Calculated properties

Crystal, Symmetry, Method, Result
RbCu2F5, C2/c, DFT (r2SCAN), heat of formation -2.2 eV per atom
Cs2AgScF6, Fm-3m, DFT (r2SCAN), ρ 4.90 g cm⁻³